CoGaNiTa (No. 216), constrained to the TaCoNiAl lattice by HSE06 -> net spin moment 0.49 μB/atom
BiCsTe2 (No. 160) by LDA -> lowest optical phonon frequency at Γ (imaginary shown as negative) 49.37 1/cm
La2Si2O7 (C2/m) by MVS -> theoretical band gap 5.53 eV
Ge4HfPd6 (No. 187) by PBEsol -> elastic tensor component C33 185.4 GPa, elastic tensor component C44 72.84 GPa, Poisson's ratio (Voigt–Reuss–Hill average) 0.391, longitudinal acoustic velocity (polycrystalline average) 4.586 km/s, polycrystalline transverse sound velocity 1.942 km/s, θ_D from elastic constants 261.7 K
C2GaW3 (No. 194), (0001)-plane biaxial strain: -0.8% by PBEsol -> volume 12.1 Å^3/atom
C4Nb2TaW (No. 160), constrained to the ZrNb2WC4 lattice by r2SCAN -> mean density of states in a window of roughly ±0.2 eV centred on E_F 0.349 states/eV per atom
PdCuSn6 (R-3) by optPBE-vdW (remark: doubtful: it includes the strain energy of another functional's geometry) -> formation energy -0.03 eV atom⁻¹
C8Si5Sn3 (No. 156) by rev-vdW-DF2 -> volume 13.1 Å^3/atom
Rh6Al5Ga3 (Pm) by HSE06 -> mean density of states in a window of roughly ±0.4 eV centred on E_F 0.358 states/eV per atom
TiNb11 (Cmmm), -2% uniaxial strain along [100] by r2SCAN+SOC -> mean density of states in a window of roughly ±0.4 eV centred on E_F 1.399 states/eV per atom
MgNi7 (No. 225), (001)-plane biaxial strain: +1% by EAM (force field) -> volume 12.7 Å^3/atom
La2Bi2O4I3Br (I4mm) by r2SCAN+D3(BJ) -> volume 24.8 Å^3/atom
GeTaY (No. 129) by PBEsol -> lowest optical phonon frequency at Γ (imaginary shown as negative) 112.5 1/cm
Co5Zr (No. 191) by MACE-MPA-0 (machine-learned potential) -> lowest optical phonon frequency at Γ (imaginary shown as negative) 68.36 1/cm
Pb5S2SeTe2 (No. 107) by mTASK -> m_h* (harmonic average over directions) 0.215 m0, median optical transition energy 3.680 eV
CaSn2SrZn2 (No. 164) by r2SCAN -> ρ 5.160 g/cm3, average nearest-neighbor distance 2.898 Å, a-axis lattice constant 4.581 Å, lattice constant c 8.782 Å, average of the 12 shortest interatomic distances from the Ca site 3.343 Å
UCuBi2 (P4/nmm) by PBEsol (remark: not the ground state) -> elastic tensor component C13 58.03 GPa, elastic tensor component C33 106.8 GPa, elastic tensor component C44 43.05 GPa, largest local magnetic moment (spin contribution) 2.206 μB, Poisson's ratio (Voigt–Reuss–Hill average) 0.328, longitudinal acoustic velocity (polycrystalline average) 3.102 km/s
RuSeTeTi6 (No. 174) by PBEsol -> formation energy -0.58 eV atom⁻¹
CHf2N4 (No. 164), under biaxial strain of +3% in the (0001) plane, other dimensions fixed by SCAN+rVV10 -> conduction-band effective mass 0.89 m0
Mn7Si (No. 225) by PET-OMat-S (machine-learned potential) -> formation energy -0.15 eV atom⁻¹
C2CdGe3 (No. 156) by PBEsol -> mean density of states in a window of roughly ±0.2 eV centred on E_F 0.290 states/eV per atom
PbLaAlS4 (P21/m) by r2SCAN (remark: doubtful: the k-points may have missed a band edge, or a crossing of bands) -> conduction-band effective mass 0.88 m0
Ta2V3W (No. 166) by LDA -> formation energy -0.13 eV atom⁻¹
C38H40Cl6N6O2S2 (No. 2), under an applied pressure of 2 GPa by rVV10 (remark: doubtful) -> conduction-band effective mass 0.95 m0
AgPt4Sb3Sr2 (No. 115), uniaxially strained by -4.5% along [001] by PBEsol (remark: doubtful) -> energy relative to the unstrained structure 8.145 meV atom⁻¹
Ge6H18F2N2Pd (C2/m) by HSE06 -> theoretical E_g (direct) 4.068 eV
C3Ge3Si4 (No. 160) by PET-OMat-S (machine-learned potential) -> lowest optical phonon frequency at Γ (imaginary shown as negative) 64.43 1/cm
Cl6CsNaRbY (No. 216), (001)-plane biaxial strain: -2.4% by LDA -> conduction-band effective mass 1.24 m0
AgRuW2 (No. 123) by PET-OMat-S (machine-learned potential) -> volume 15.5 Å^3/atom
SnSi4C5 (P3m1) by r2SCAN -> formation energy -0.02 eV atom⁻¹
InScTe2 (No. 166) by PBEsol -> lowest optical phonon frequency at Γ (imaginary shown as negative) 59.98 1/cm
Ag5Pd5Sn2 (No. 47), Pmmm-ordered, unlike-pair fraction 33% by WC (remark: doubtful: it includes the strain energy of another functional's geometry) -> formation energy -0.19 eV atom⁻¹